1. HfO$_2$, polar orthorhombic Pca21 structure, O sublattice 1.56% vacant with no charge compensation, Hf$_{32}$O$_{63}$ supercell in its lowest-energy orientation, clamped to the +2% biaxially strained (001) plane of the polar phase: r2SCAN+rVV10 (remark: not checked against measurements) calculated E$_g$ (counting any defect levels) 2.0 eV
2. zinc(II) iodide (I4$_1$/acd): r2SCAN+rVV10//rev-vdW-DF2 (remark: on a k-mesh that can miss the band edges) calculated E$_g$ 3.2 eV; vs measured: band gap = 4.75 eV
3. polar Pca2₁ phase of Hf$_{0.5}$Zr$_{0.5}$O$_2$ with 3.12 cat.% Ba and compensating vacancies on 1.56% of O sites, (001) epitaxial film, 0% biaxial strain, alloy modeled by one Zr$_{16}$Hf$_{15}$BaO$_{63}$ SQS: r²SCAN (remark: not checked against measurements) calculated E$_g$ (counting any defect levels) 4.3 eV
4. anatase TiO$_2$:Sn (7 Sn_Ti per 8 f.u.), one SQS supercell relaxed to zero stress, P$\bar{4}$2m symmetry: DD-PBE0 on r2SCAN+rVV10 geometries (remark: not checked against measurements) calculated E$_g$ 4.3 eV
5. GaN, layered hexagonal, buckling suppressed by constraint, cation-site dopants Ca (25%) and Zr (25%), no applied stress, one SQS realization with cell contents Ga$_{24}$Ca$_{12}$Zr$_{12}$N$_{48}$: HSE06 on r2SCAN+rVV10 geometries (remark: this method missed its lab check) calculated E$_g$ (counting any defect levels) 2.1 eV
6. polar Pca2₁ phase of Hf$_{0.5}$Zr$_{0.5}$O$_2$ with 6.25 cat.% Ca and compensating vacancies on 3.12% of O sites, σ = 0, Hf$_{15}$Zr$_{15}$Ca$_2$O$_{62}$ SQS (one configuration), homogeneous P reversal through Pbcm, O anions traversing the metal planes: HSE06 on r2SCAN+rVV10 geometries calculated E$_g$ (at the transition state) 4.9 eV
7. tetragonal (P42/nmc) Hf0.5Zr0.5O2 with Lu on 12.5% of the cation sites and compensating vacancies on 3.12% of the O sites, stress-free, one quasi-random Hf14Zr14Lu4O62 cell: LDA (remark: not checked against measurements) calculated E$_g$ (counting any defect levels) 3.9 eV
8. antipolar orthorhombic Pbca Hf$_{0.5}$Zr$_{0.5}$O$_2$ with a strontium cation fraction of 6.25% and a compensating oxygen-vacancy concentration of 3.12% of O sites, no applied stress, one SQS realization with cell contents Hf$_{15}$Zr$_{15}$Sr$_2$O$_{62}$: r²SCAN (remark: not checked against measurements) calculated E$_g$ (counting any defect levels) 4.4 eV
9. Yb-doped wurtzite GaN with Yb on 4.17% of cation sites, no applied stress, one SQS realization with cell contents Ga$_{46}$Yb$_2$N$_{48}$: GGA-PBEsol (remark: the same calculation in HSE06 missed its lab check; 4f levels left out) calculated E$_g$ (counting any defect levels) 1.9 eV
10. polar orthorhombic (Pca21) ZrO$_2$ with Ti on 6.25% of the cation sites, epitaxially strained to the (111) plane of the polar phase at -1% biaxial strain, in its own lowest-energy orientation, single Zr$_{30}$Ti$_2$O$_{64}$ SQS: HSE06 on r2SCAN+rVV10 geometries (remark: not checked against measurements) calculated E$_g$ (counting any defect levels) 4.7 eV
11. polar orthorhombic (Pca21) HfO$_2$ with 25% Zr on the cation sites, the dopants filling adjacent cation planes in turn, normal to the a axis, zero stress, Hf$_{24}$Zr$_8$O$_{64}$ supercell, homogeneous switching via Pbcm with O atoms crossing the cation planes: HSE06 on r2SCAN+rVV10 geometries calculated E$_g$ (at the transition state) 5.8 eV
12. magnesium-doped ZrO$_2$, monoclinic P21/c polymorph, 3.12% cation-site substitution, 1.56% of O sites vacant as compensation, epitaxially strained to the (001) plane of the polar phase at -3% biaxial strain, in its own lowest-energy orientation, single Zr$_{31}$MgO$_{63}$ SQS: HSE06 on r2SCAN+rVV10 geometries (remark: not checked against measurements) calculated E$_g$ (counting any defect levels) 5.2 eV
13. polar orthorhombic (Pca21) ZrO2 with Si on 6.25% of the cation sites, with the dopants filling adjacent cation planes in turn, normal to the polar phase's c axis, stress-free, Zr30Si2O64 cell: HSE06 (remark: not checked against measurements) calculated E$_g$ (counting any defect levels) 5.3 eV
14. monoclinic (P21/c) ZrO2 with Be on 6.25% of the cation sites and compensating vacancies on 3.12% of the O sites, stress-free, one quasi-random Zr30Be2O62 cell: r2SCAN+rVV10 (remark: not checked against measurements) calculated E$_g$ (counting any defect levels) 4.1 eV
15. layered hexagonal (held flat) Al0.67Sc0.33N with La on 8.33% of the cation sites, clamped to the wurtzite phase's (0001) plane at -1% biaxial strain, one quasi-random Al28Sc16La4N48 cell: r2SCAN+rVV10 (remark: the same calculation in HSE06 missed its lab check) calculated E$_g$ (counting any defect levels) 1.5 eV
16. layered hexagonal GaN alloyed with Y (16.7% of the cation sublattice), flat layers imposed, no applied stress, one SQS realization with cell contents Ga$_{40}$Y$_8$N$_{48}$: HSE06 on r2SCAN+rVV10 geometries (remark: this method missed its lab check) calculated E$_g$ (counting any defect levels) 2.4 eV